1. oxidative attack of H2SO5 on the Si–Si bond of Si(SiH3)(OH)2–SiH3 (a cluster representing silicon) in water, 1 mol dm⁻³ preassociated etchant, 3 further water molecules treated explicitly, oxidation in one elementary step: ωB97M-V/SMD//B3LYP-D4 (remark: this method missed its lab check) electronic energy of the transition state relative to the separated reactants (2 Si-O bonds form, Si-Si breaks, O-O breaks and 2 H transfers) 40.0 kJ/mol